WC predicts that orthorhombic HfZrCo2Zn [#44] (remark: doubtful: it includes the strain energy of another functional's geometry) has a mixing enthalpy with respect to Immm Hf2Co2Zn and Immm Zr2Co2Zn of 1.439 meV/atom.